Computed values

Q: What does r2SCAN on r2SCAN+rVV10 geometries give for reacted EtSH (split into C2H5S (on Y) and H (on O)) on clean bixbyite Y2O3(111) surface (surface coverage 0.52 nm⁻²) (remark: other products may be lower)?
A: The adsorbate-induced vacuum level shift relative to the adsorbate-free surface is -0.22 eV.

Task: estimate the DD-PBE0 on HSE06 geometries result for the (H_i + Al_Hf) complex in polar orthorhombic HfO2 in No. 29 (charge -1, spin 1/2, about C1 symmetry, nucleus: O with 1 H at 0.98 Å, 1 Al at 1.95 Å and 2 Hf at 2.37 to 2.40 Å, 2.37 Å from the atom with the most spin) (remark: this charge is never the stable one; the electron may be partly the host's own).
Answer: isotropic part of the ¹⁷O hyperfine tensor -38.6 MHz, anisotropic part b of the ¹⁷O hyperfine interaction (A∥ = a_iso + 2b) -1.10 MHz, e²qQ/h for ¹⁷O -4.86 MHz and spin density integrated over the atom's Voronoi cell 0.057 electrons

Task: estimate the r2SCAN+rVV10 result for CH on Se's site in free-standing monolayer 1T-SnSe2 (remark: a lower bound, as the guest's own compounds aren't counted; not checked against measurements).
Answer: neutral formation energy, Sn-rich, with C from graphite and H from H2 gas 2.65 eV and neutral formation energy, Se-rich, with C from graphite and H from H2 gas 3.21 eV

Task: estimate the RPBE//r2SCAN+rVV10 result for the etch step (*Ge)GeH2(OH) + HF(g) + H2O(g) → *GeH + GeH2F(OH)(g) + H2O(g) (HF breaking the last Ge-Ge back bond, with H2O as the proton's relay) on H-Ge(111) surface with each top Ge atom singly terminated (1.25 nm² supercell) (remark: not checked against measurements).
Answer: combined adsorption energy E_ads of both molecules in the pre-reaction complex (negative if favourable) -0.49 eV, ΣE(isolated products) − ΣE(isolated reactants) -0.33 eV, adsorbed product complex energy with respect to the isolated reactants -0.16 eV and E_des (both gaseous products together) -0.17 eV

Task: estimate the LC-ωPBE-D3(BJ)/SMD//B3LYP-D4 result for the aqueous cleavage of the Si-O bond of SiF3-OSi(OH)3 (a cluster model of SiO2) by H3PO4 (4 further explicit waters, etchant at 1 mol/L, associative path) (remark: this method missed its lab check; in ωB97M-V/SMD it lies below a neighboring minimum, so is no barrier from that side).
Answer: Gibbs free energy of the fourth transition state (H transfer) relative to the separated reactants at 25 °C 27.3 kJ mol⁻¹

Q: What does r²SCAN give for a Zn atom (bonded to 5 O; to 4 O without the defect; 2.73 Å from the defect) at interstitial H (charge -1; as a hydroxyl; nearest metals Ga at 2.5 Å, Zn at 2.5 Å, Ga at 2.5 Å, Ga at 2.5 Å and Ga at 2.7 Å) in non-crystalline In–Ga–Zn oxide with [In]:[Ga]:[Zn] = 1:4:1 (remark: such values missed their lab check; a learned potential made the glass; metals trap two of the electrons, and in HSE06 such forms are almost never as stable as charge +1; includes a lasting rearrangement of the glass; the sign means little, as η is near 1)?
A: The nuclear quadrupole coupling constant C_Q of ⁶⁷Zn is 25.1 MHz and the quadrupolar asymmetry parameter η_Q is 0.96.

Task: estimate the rev-vdW-DF2 result for Hacac adsorbed on Ni/Si-terminated NiSi(010) (axes b < a < c) (Hacac: acetylacetone (enol)) (remark: this method missed its lab check).
Answer: surface binding energy of the adsorbate, E_b (negative if bound) -2.26 eV and formation energy E_f with respect to gaseous CH4, H2O and H2 3.04 eV

Q: What does r²SCAN give for Nb migration by the vacancy mechanism in NiAl in Pm-3m (on Al's site, paired with a vacancy of Al) (remark: in the lowest pair an atom of Ni has filled the Al vacancy and left its own site empty)?
A: The Bader charge of Nb in the lowest-energy configuration is 1.15 e, the magnetic moment of Nb in the lowest-energy state is 0 μB, the ground-state relaxation volume is -1.0 Å^3, the d_min(Nb-Ni) in the lowest-energy configuration is 2.47 angstrom and the d_min(Nb-Al) in the lowest-energy configuration is 2.87 angstrom.

Q: What does r²SCAN give for a Zn atom (bonded to 4 O; 2.25 Å from the defect) at an O vacancy (charge +2; the missing O was bonded to 4 Zn; nearest metals Zn at 2.2 Å, Zn at 2.4 Å, Zn at 2.5 Å, Zn at 2.8 Å and Zn at 3.5 Å) in amorphous InZnO_x (In/Zn = 1/3) (remark: not checked against measurements; a learned potential made the glass; without the cell's charged background, about 0.2 eV higher per unit of positive charge; with the core hole its sign may differ)?
A: The initial-state Zn 1s binding energy relative to the average for zinc in the defect-free film is 0.58 eV and the change in the atom's initial-state Zn 1s binding energy on introducing the defect is 0.74 eV.

Q: What does BEEF-vdW on rev-vdW-DF2 geometries give for an ordered monolayer of the amine C12H27N (R-NH2 → RNH2*, R = dodecyl) on uncoated rutile-phase SnO2(110) (2.33 × 10¹⁴ molecules/cm², 1 per cell) (remark: not checked against measurements; sensitive to the slab's thickness)?
A: The SAM formation energy per molecule vs the unfunctionalized surface and gas-phase precursor (negative if exothermic) is -2.30 eV.

Task: estimate the HSE06 result for interstitial C near the a-SiO2/a-InGaZnO4 interface (1.4 Å past interface 2 into the amorphous InGaZnO4, for q = +2 bound to 1 Ga + 2 O, for q = 0 bound to 2 O + 1 Zn) (remark: one site in one model; a metastable level; includes a wider rearrangement of the stack; the defect moves or rebonds away from this site; not converged with the cell's size; this method missed its lab check).
Answer: +1/0 trap level above the valence band edge of amorphous InGaZnO4 1.44 eV, thermodynamic transition level (+1/0), energy below the conduction band minimum of amorphous InGaZnO4 1.19 eV, +1/0 trap level above the valence band edge of amorphous SiO2 2.60 eV and thermodynamic transition level (+1/0), energy below the conduction band minimum of amorphous SiO2 4.87 eV

Q: What does HSE06 give for Al on Si's site with added H near the interface of nitrided SiO2 on 4H-SiC(11-20) (2.1 Å into the 4H-SiC from interface 1) (remark: one site in one model; its depth differs with its charge)?
A: The net spin moment of the cell at charge 0 is 0.00 μB.

Task: estimate the r2SCAN+rVV10 result for the band of the Mo-F stretch of F bonded to Mo (mixed with the Al-F stretch of F bonded to Al and Mo; one mode per cell) at the reacting site after the step MoF6 → MoF5* + F* on clean Al(111) surface (1.1 nm² supercell) (remark: not checked against measurements; the product may have lower forms).
Answer: infrared intensity I_⊥ (per cell, field perpendicular to the surface plane) 160 km/mol

Task: estimate the RPBE//r2SCAN+rVV10 result for the etch step F(g) → F (on its neighbour Si), with none of the surface's bonds parted (the first reaction of F• near the Si-Si dimer bond of (*Si)2(*SiI)SiI) on Si(100)-(2×1):I with one I on each dimer atom (surface unit cell of 1.18 nm²) (remark: not checked against measurements; includes the strain of a crowded layer; its electronic state is in doubt).
Answer: reaction energy relative to the separated reactants -2.55 eV

Task: estimate the rev-vdW-DF2 on r2SCAN+rVV10 geometries result for one Cl atom on free-standing pristine monolayer 1H-WSe2 (remark: r2SCAN+rVV10 missed the one such barrier measured; bonds of the sheet break open; new bonds form within the sheet; partly strain, at r2SCAN+rVV10's lattice constant).
Answer: ΔE from the free atom to the saddle point for through-sheet diffusion 5.31 eV and E_TS for penetration relative to ½ Cl2 6.73 eV

Q: What does PBEsol give for Ge-doped antipolar orthorhombic Pbca Hf0.75Zr0.25O2 with 6.25% of the cation sites occupied by Ge (fully relaxed Hf23Zr7Ge2O64 supercell, one special quasi-random structure) (remark: not checked against measurements)?
A: The ΔE relative to the polar Pca2_1 phase is 5.2 meV per formula unit.

Q: What does PBEsol on rescaled r2SCAN geometries give for the Zn_Cu-H_i pair in Cu in No. 225 (periodic simulation cell of 108 sites) (remark: not checked against measurements)?
A: The E_b of the most stable configuration found (E_b > 0 for attraction) is 0.006 eV.

Task: estimate the rev-vdW-DF2//r2SCAN+rVV10 result for the etch step (*N)2SiF2 + CHF3(g) → (*N)SiF3 + *N(CHF2) (CHF3 breaking the Si-N back bond; once the site has reacted with 1 HF; the site also has a dative bond to *NH2) on β-Si3N4(0001) with 6.0 F and 6.0 NH per nm² (1.50 nm² cell) (remark: not checked against measurements).
Answer: E_ads = E(surface + reactant) − E(surface) − E(reactant) -0.23 eV and product energy relative to the separated reactants 0.37 eV

Task: estimate the rev-vdW-DF2 result for an ordered monolayer of the phosphonic acid C8H19O3P (R-PO(OH)2 → RPO3H* + ½ H2, R = octyl) on bare WC(0001), ending in W (3.42 molecules per nm², 1 per cell) (remark: this kind of calculation missed its lab check).
Answer: monolayer height, measured from the uncoated surface's highest atom to the molecules' highest atom with H omitted 9.5 angstrom

Q: What does RPBE//rev-vdW-DF2 give for HCOOH(a) → CHOH(a) + O(a) on Ir(111) precovered with 1.9 hexafluoroacetylacetonato ligands/nm² (1.61 nm² cell, hfac: hexafluoroacetylacetonate) (remark: any barrier to entering the layer is left out)?
A: The E_a,app (from the gas-phase reactant) is 1.68 eV.

Q: What does ωB97M-V//r2SCAN+rVV10 give for the reaction Sr(CH3COO)2* → Sr vacancy + Sr(CH3COO)2(g) at a top Sr atom (originally bonded to 7 F) on (111) facet of SrF2 (surface unit cell of 1.29 nm²) (remark: not checked against measurements)?
A: The energy to desorb the etch product is 5.85 eV.

Task: estimate the DD-PBE0 on HSE06 geometries result for the (B_Ga + Al_Ga) complex in α-GaN (charge +1, spin 1/2, about Cs symmetry, nucleus: Ga with 4 N at 1.93 to 2.05 Å, 5.21 Å from the atom with the most spin).
Answer: ⁶⁹Ga nuclear quadrupole coupling eQV_zz/h 24.6 MHz and spin density integrated over the atom's Voronoi cell 0.001 electrons

Task: estimate the PBEsol result for ZrC in No. 225 (fully relaxed (001)[110] shear deformation) (remark: the same calculation in r2SCAN missed its lab check).
Answer: τ_ideal (true shear stress, first peak) 27.5 GPa

Task: estimate the DD-PBE0 on HSE06 geometries result for the (Zn_Ga + Li_Ga) complex in beta-Ga2O3 (charge 0, spin 1/2, on the Ga site with 4 O at a mean 1.84 Å and the Ga site with 4 O at a mean 1.84 Å, about C1 symmetry, nucleus: Ga with 6 O at 1.96 to 2.09 Å, 3.28 Å from the atom with the most spin) (remark: the isotropic part lacks core polarization).
Answer: A_iso(⁶⁹Ga) -29.8 MHz and ⁶⁹Ga anisotropic hyperfine parameter b (A∥ = a + 2b) -0.28 MHz